| Formula | Case | Theory | Remark | Result |
|---|---|---|---|---|
| reaction Rh(EtCp)(cod)* → Rh(cod)* + (EtCp)* on Rh(211) precovered with 1.1 (EtCp) per nm² | 1.78 nm² cell, cod: 1,5-cyclooctadiene | harmonic transition-state theory on r²SCAN+rVV10//rev-vdW-DF2 | the same calculation in rev-vdW-DF2 missed its lab check on clean surfaces' barriers; an adsorbate's ring lies on the surface, and has nearly left its metal; the slab's lower magnetic state isn't used; may be too fast, as any rise to the separated fragments isn't counted | log10 of the rate constant of the forward reaction in s⁻¹ at 200 °C 12.9; log10 of the rate constant of the forward reaction in s⁻¹ at 300 °C 12.8; log10 of the rate constant of the forward reaction in s⁻¹ at 400 °C 12.8 |
| AlH(CH₃)₂* + CuCl* → AlH(CH₃)₂Cl* + Cu* reaction on η2-phase CuAl(001) (Al/Cu-terminated, b < c < a) | - | harmonic transition-state theory on r²SCAN+rVV10//rev-vdW-DF2 | the same calculation in rev-vdW-DF2 missed its lab check on barriers | log10 k_fwd (s⁻¹ per site, unit coverages) at 200 °C 4.6; log10 k_fwd (s⁻¹ per site, unit coverages) at 300 °C 6.0; log10 k_fwd (s⁻¹ per site, unit coverages) at 400 °C 6.9; log10 of the site-normalized backward rate constant in s⁻¹ at unit coverages, 300 °C 10.1 |
| the reaction RuCl(CO)2* → RuCl(CO)* + CO* on Al/Ru-terminated RuAl(110) | - | harmonic transition-state theory on optB88-vdW//rev-vdW-DF2 | the same calculation in rev-vdW-DF2 missed its lab check on barriers | log10 of the rate constant of the forward reaction in s⁻¹ at 200 °C 11.2; log10 of the rate constant of the forward reaction in s⁻¹ at 300 °C 11.5; log10 of the rate constant of the forward reaction in s⁻¹ at 400 °C 11.6; log10 of the site-normalized backward rate constant in s⁻¹ at unit coverages, 300 °C 9.3 |
| the reaction RuCp2* → Ru(Cp)* + (Cp)* on Ru(10-15) precovered with 8.9 NH per nm² | 1.69 nm² cell | harmonic transition-state theory on r²SCAN+rVV10//rev-vdW-DF2 | the same calculation in rev-vdW-DF2 missed its lab check on clean surfaces' barriers; may be too fast, as any rise to the separated fragments isn't counted | log10 of the rate constant of the forward reaction in s⁻¹ at 200 °C -1.8; log10 of the rate constant of the forward reaction in s⁻¹ at 300 °C 0.5; log10 of the rate constant of the forward reaction in s⁻¹ at 400 °C 2.1; log₁₀ of the reaction probability per gas-surface collision at 300 °C, without blocking by the layer -7.4 |
| loss of one H atom from adsorbed HCOOH to the Mo(321) surface, leaving HCOO* and H*, at a chlorine precoverage of 7.2 atoms per nm² | 1.11 nm² cell | harmonic transition-state theory on rev-vdW-DF2 | this method missed its lab check on clean surfaces' barriers; the layer rearranges into a higher form than its reference, and a lower one may exist | log10 of the rate constant of the forward reaction in s⁻¹ at 200 °C 11.4; log10 of the rate constant of the forward reaction in s⁻¹ at 300 °C 11.9; log10 of the rate constant of the forward reaction in s⁻¹ at 400 °C 12.2 |
| surface reaction TiI₂_ads → TiI_ads + I_ads on Ti₅Si₃(0001), Si/Ti termination | - | harmonic transition-state theory on r²SCAN+rVV10//rev-vdW-DF2 | the same calculation in rev-vdW-DF2 missed its lab check on barriers; run without spin, with rev-vdW-DF2's change with spin added | log10 of the rate constant of the forward reaction in s⁻¹ at 200 °C 11.6; log10 of the rate constant of the forward reaction in s⁻¹ at 300 °C 11.7; log10 of the rate constant of the forward reaction in s⁻¹ at 400 °C 11.8 |
| ligand dissociation step Ir(acac)(CO)₂(ad) → acac(ad) + Ir(CO)₂(ad) on the (100) facet of Ir | acac: acetylacetonate | harmonic transition-state theory on optB88-vdW//rev-vdW-DF2 | the same calculation in rev-vdW-DF2 missed its lab check on barriers; it probably has a faster way to split; only an estimate, as no saddle converged | log10 of the rate constant of the forward reaction in s⁻¹ at 200 °C 7.7; log10 of the rate constant of the forward reaction in s⁻¹ at 300 °C 8.7; log10 of the rate constant of the forward reaction in s⁻¹ at 400 °C 9.4; log10 of the site-normalized backward rate constant in s⁻¹ at unit coverages, 300 °C 3.8; reactive sticking coefficient at 300 °C (log10) 0.0 |
| the reaction Si3H8* → SiH3SiH2SiH2* + H* on Ru/Si-terminated CsCl-type RuSi(110) precovered with 7.2 Cl per nm² | 0.97 nm² cell | harmonic transition-state theory on RPBE//rev-vdW-DF2 | the surface itself rearranges; the layer rearranges into a higher form than its reference, and a lower one may exist; it may split as it lands; the barrier may be too high, as the path starts above the reactants' lowest state; the saddle has no imaginary mode on a rigid slab; the saddle is mainly another motion than the bond's breaking | log10 of the rate constant of the forward reaction in s⁻¹ at 200 °C -2.4; log10 of the rate constant of the forward reaction in s⁻¹ at 300 °C 0.2; log10 of the rate constant of the forward reaction in s⁻¹ at 400 °C 2.0 |
| the reaction CH3C(CH)NH2* → CH3C(C)NH2* + H* on Pt(111) | - | harmonic transition-state theory on optB88-vdW//rev-vdW-DF2 | the same calculation in rev-vdW-DF2 missed its lab check on barriers | log10 of the rate constant of the forward reaction in s⁻¹ at 200 °C 10.0; log10 of the rate constant of the forward reaction in s⁻¹ at 300 °C 10.8; log10 of the rate constant of the forward reaction in s⁻¹ at 400 °C 11.4; log10 of the site-normalized backward rate constant in s⁻¹ at unit coverages, 300 °C 5.0 |
| the reaction TiCpCl3* → TiCpCl2* + Cl* on Al-terminated γ-TiAl(110) precovered with 6.6 H per nm² | 1.37 nm² cell | harmonic transition-state theory on optB88-vdW//rev-vdW-DF2 | the same calculation in rev-vdW-DF2 missed its lab check on clean surfaces' barriers; the layer rearranges into a lower form than its reference; counts from the reactant's rearranged layer; the top may be too high, as its layer is in a higher form than the reactant's; may be too fast, as any rise to the separated fragments isn't counted | log10 of the rate constant of the forward reaction in s⁻¹ at 200 °C 11.3; log10 of the rate constant of the forward reaction in s⁻¹ at 300 °C 11.5; log10 of the rate constant of the forward reaction in s⁻¹ at 400 °C 11.6 |
| SiH₂Cl₂(a) → SiHCl₂(a) + H(a) on Si-terminated NbSi₂(101̄2) predosed to a coverage of 9.1 Cl atoms/nm² | 1.53 nm² cell | harmonic transition-state theory on rev-vdW-DF2 | this method missed its lab check on clean surfaces' barriers; the surface itself rearranges; the layer rearranges into a lower form than its reference; an adsorbed state may be short-lived; it may split as it lands; the layer has a lower arrangement that the search missed; counts from the reactant's rearranged layer; the top may be too high, as its layer is in a higher form than the reactant's; the search may have missed a lower arrangement of the layer; may include a further rebuilding of the surface; the barrier may be far too high, as the top wasn't joined to the reactant; no saddle, as the path falls straight to the products | log10 of the rate constant of the forward reaction in s⁻¹ at 200 °C -3.2; log10 of the rate constant of the forward reaction in s⁻¹ at 300 °C -0.8; log10 of the rate constant of the forward reaction in s⁻¹ at 400 °C 0.8 |
| HCl(a) → Cl(a) + H(a) dissociation step on the Al-terminated Ni₂Al₃(101̄1) facet | - | harmonic transition-state theory on r²SCAN+rVV10//rev-vdW-DF2 | the same calculation in rev-vdW-DF2 missed its lab check on barriers | log10 of the rate constant of the forward reaction in s⁻¹ at 200 °C 12.3; log10 of the rate constant of the forward reaction in s⁻¹ at 300 °C 12.2; log10 of the rate constant of the forward reaction in s⁻¹ at 400 °C 12.2; log10 of the site-normalized backward rate constant in s⁻¹ at unit coverages, 300 °C -7.4; reactive sticking coefficient at 300 °C (log10) -0.1 |